DFT results

compound & space group & system & theory & remark & result \\
\hline
Si(001)-2×1 with all other surface sites capped by H & - & band of the Si-H stretch of SiH bonded to Cl and two Si (one mode per cell) at the reacting site before the step Cl* + H* → HCl(g) (with both atoms from the first of two neighbouring top atoms that aren't dimerised (SiH-Cl and GeH-H); each site atom also has an outer H), in-plane cell area of 2.4 nm² & r2SCAN+rVV10 & - & average bond length for the stretching mode 1.490 Å; longitudinal Cartesian force constant between the bonded atoms 15.8 eV/Å² \\
Mo-for-W substitution in amorphous W$_4$N & - & mean of the per-site values & RPBE on r2SCAN geometries & not checked against measurements; a learned potential made the glass & substitutional formation energy referenced to bulk Mo and bulk W -0.11 eV \\
gaseous RhMeCl⁻ & - & triplet, anion of: chloro(methyl)rhodium & B2GP-PLYP-D3(BJ)//ωB97X-D3(BJ) & the singlet is spin-contaminated, so the true gap is probably about twice this & ΔE$_{elec}$(singlet − triplet) 0.36 eV \\
amorphous gallium zinc oxide with an atomic Ga:Zn ratio of 5:1 & - & O atom (bonded to 3 Ga; 3.53 Å from the defect) at interstitial H (charge -1; as a hydroxyl; nearest metals Zn at 2.4 Å, Ga at 2.4 Å, Ga at 2.9 Å, Ga at 3.1 Å and Ga at 3.6 Å) & HSE06 on r2SCAN geometries & such values missed their lab check; a learned potential made the glass; metals trap two of the electrons, and in HSE06 such forms are almost never as stable as charge +1; includes a lasting rearrangement of the glass & ¹⁷O QCC (C_Q) 5.84 MHz \\
gas-phase dissociative ionization e⁻ + HfMeF → HfMe + F⁺ + 2 e⁻ & - & - & B2GP-PLYP-D3(BJ)//ωB97X-D3(BJ) & not checked against measurements; the spin-orbit correction may lower a closed shell slightly too much & E$_{th}$ (thermochemical, 0 K) 24.21 eV \\
clean (110) surface of InAs & - & reaction Al (adatom) + In (top layer) → Al (top layer) + In (adatom) (an adatom's exchange into the top layer), A = 1.57 nm² per surface cell & transition-state theory on r2SCAN+rVV10 & not checked against measurements; its electronic state is in doubt & log10 k (k in s⁻¹) at 400 °C 8.0; log10 k (k in s⁻¹) at 550 °C 8.9; log10 k (k in s⁻¹) at 700 °C 9.5 \\
MoOCl4 adsorbed on bare anatase TiO2(101) & - & coverage 0.86 per nm², reacted: split into MoOCl3 (on O and Ti) and Cl (on Ti), 1 Mo-Cl bond opened & RPBE-D3//r2SCAN+rVV10 & not checked against measurements; other products may be lower & adsorption energy with surface reaction, referenced to the gas-phase molecule (exothermic negative) -1.53 eV \\
amorphous indium gallium zinc oxide with an atomic ratio of In:Ga:Zn = 1:1:2 & - & Zn atom (bonded to 4 O; to 3 O without the defect; 3.86 Å from the defect) at an O vacancy holding two H (charge 0; as two H on metals; the missing O was bonded to 1 In, 1 Ga and 2 Zn; nearest metals In at 1.9 Å, Zn at 2.4 Å, Zn at 2.4 Å, Ga at 2.7 Å and Zn at 3.4 Å) & r²SCAN & not checked against measurements; a learned potential made the glass; includes a lasting rearrangement of the glass; with the core hole its sign may differ & Zn 1s BE shift (initial state only) vs. mean Zn BE of the defect-free film 0.29 eV; defect-induced initial-state shift in the Zn 1s binding energy of the same atom -0.44 eV \\
cubic BAs & F-43m & Sb on As's site, neutral, 1e20 defects/cm³, 300 K, relaxation-time approximation & r2SCAN + T-matrix and Boltzmann transport & this method missed its lab check & phonon frequency at 50% cumulative lattice thermal conductivity 4.6 THz; phonon mean free path Λ corresponding to a normalized cumulative thermal conductivity of 50% 210 nm \\
the gas-phase dissociative electron attachment e⁻ + Si(tBu)F2 → SiF2⁻ + tBu & - & - & ωB97M-V//ωB97X-D3(BJ) & not checked against measurements & E$_{th}$ (thermochemical, 0 K) 1.03 eV \\
surface reaction W(OH)* + H* = W* + H$_2$O* on the (110) facet of W & - & - & RPBE//rev-vdW-DF2 & this method puts whole depositions too far uphill & energy change of the surface reaction, each species adsorbed on its own 1.56 eV \\
clean TiN(100) & - & reaction C4H9S* + H2O → BuSH + OH* at a full inhibitor layer of butanethiol (bound by BuSH → C4H9S* + ½ H2; 5.6 per nm²), A = 1.78 nm² per cell & rev-vdW-DF2//r2SCAN+rVV10 & r2SCAN+rVV10 missed its lab check on layers' densities and losses; includes a rearrangement of the surface & surface reaction barrier starting from the adsorbed state 0.10 eV \\